Task: estimate the transition-state theory on RPBE//r²SCAN+rVV10 result for the etch step (*O)2SiF2 + HF(g) → (*O)SiF3 + *OH (HF breaking the Si-O back bond; once the site has reacted with 1 HF) on amorphous SiO2 with a surface concentration of 1.4 free –OH sites/nm² (at the Si that starts bonded to F at 1.58, F at 1.58, O at 1.59 and O at 1.61 Å, whose 1.59 Å bond breaks, 1.45 nm² cell) (remark: r2SCAN+rVV10 missed its lab check on barriers; one patch of a glass that a learned potential made; one site of one small amorphous model; the surface is metastable, as it has a lower form).
Answer: decadic logarithm of the barrier-crossing frequency per vacant site in s⁻¹ from the gas at 1 Torr and 25 °C -16.5, decadic logarithm of the barrier-crossing frequency per vacant site in s⁻¹ from the gas at 1 Torr and 250 °C -8.5 and decadic logarithm of the barrier-crossing frequency per vacant site in s⁻¹ from the gas at 1 Torr and 600 °C -4.2